DFT results

Formula	System	Theory	Remark	Intrinsic activation energy of the surface step, from the adsorbed reactant [eV]
MoCl4* → MoCl3* + Cl* on Mo(110) precovered with 3.6 C2H5/nm²	1.12 nm² surface supercell	RPBE//rev-vdW-DF2	it may split as it lands; further bonds break past the saddle	0.20
reaction Ru(dmbd)(CO)3* → Ru(dmbd)(CO)2* + CO* on Ru(0001) precovered with 0.6 dmbd per nm²	1.59 nm² cell, dmbd: 2,3-dimethylbutadiene	optB88-vdW//rev-vdW-DF2	the same calculation in rev-vdW-DF2 missed its lab check on clean surfaces' barriers; a ligand is bound by another atom than usual	0.29